First-principles data

r2SCAN meta-GGA gives Ba₂FeH₆ in #225 a total magnetic moment per atom of 0.00 Bohr magnetons per atom. DFT (PBE) gives Ti₅B₄N₃ in #164 a total magnetic moment per atom of 0.00 Bohr magnetons per atom. r2SCAN meta-GGA gives VNi6Be in P4/mmm an elastic shear modulus of 108 GPa and a Young modulus of 279 GPa. r2SCAN, calibrated predicts that ThFe2Si2 in I4/mmm (element: Fe) has a ⁵⁷Fe isomer shift of 0.19 mm/s.